Simulation summary

At the BEEF-vdW level, a neutral W vacancy (site 1 of 3) in Ta2W3S9Se in R3m (45-atom cell, from the pure elements) (remark: doubtful: it includes the strain energy of another functional's geometry) shows an E_form of 4.83 eV. According to HSE06, neutral Cu on the Pd site (Cu_Pd) in InCuPd2 in P4/mmm, #123 (vs. pure elements, 32 atoms/cell) (remark: doubtful: it includes the strain energy of another functional's geometry) has an E_form of 1.10 eV. According to optPBE-vdW, neutral interstitial As (As_i) in Pd5CoAs in P4/mmm, #123 (vs. pure elements, 28 atoms/cell) (remark: doubtful: it includes the strain energy of another functional's geometry) has an E_form of 1.12 eV. According to MACE-MPA-0 (machine-learned potential), a neutral Mo vacancy in WMo2Se2Te4 in P-6m2 (36-atom cell, from the pure elements) (remark: doubtful: it includes the strain energy of another functional's geometry) has an E_form of 2.40 eV. At the revTPSS level, a neutral K vacancy (V_K) in Be4KAs3 in P4/mmm, #123 (vs. pure elements, 32 atoms/cell) (remark: doubtful: it includes the strain energy of another functional's geometry) shows an E_form of 1.94 eV. According to PBEsol, a neutral O interstitial in CaPtP in P213 (24-atom cell, from the pure elements) has an E_form of -2.81 eV. At the PET-OMat-S (machine-learned potential) level, neutral interstitial Ni (Ni_i) in Ni5Ge3 in P6_3/mcm, #193 (32-site supercell, μ_Ni at the Ni-rich limit) shows an E_form of -0.09 eV. At the HSE06 level, a neutral La vacancy (V_La) (next to 2 Ge and 4 Se) in La5GeSe4 in I4/m, #87 (vs. pure elements, 30 atoms/cell) (remark: doubtful: it includes the strain energy of another functional's geometry) shows an E_form of 3.40 eV. At the r2SCAN+rVV10 level, a neutral La vacancy (Vac_La) in AlVLa3S7 in P6_3, #173 (vs. pure elements, 24 atoms/cell) (remark: not the ground state; doubtful: it includes the strain energy of another functional's geometry) shows an E_form of 7.52 eV. At the r2SCAN level, a neutral Cr vacancy (V_Cr) in CrTiC in R3m, #160 (vs. pure elements, 36 atoms/cell) shows an E_form of 1.93 eV. At the PET-OMAD-S (machine-learned potential) level, a neutral Ca vacancy (V_Ca) in Ga4CoCa in P2_1/m, #11 (vs. pure elements, 24 atoms/cell) shows an E_form of 2.82 eV. At the r2SCAN level, a neutral Ni vacancy (V_Ni) (site 1 of 2) in CuNi6Ge in P-6m2, #187 (vs. pure elements, 24 atoms/cell) (remark: doubtful: it includes the strain energy of another functional's geometry) shows an E_form of 1.07 eV.